First-principles data

* HgPbSeTe [P6<sub>3</sub>mc, hexagonal], ultrathin sheet, 1L: HSEsol calculated minimum direct band gap 1.028 eV